Within LAK on r²SCAN geometries, an O atom (bonded to 3 In and 1 Zn at 2.01 to 2.23 Å) in non-crystalline In–Ga–Zn oxide with [In]:[Ga]:[Zn] = 5:1:6 (defect-free, quenched sample 7) (remark: such values missed their lab check; a learned potential made the glass) is found to have an electric quadrupole coupling constant C_Q of the O-17 nucleus of -2.15 MHz.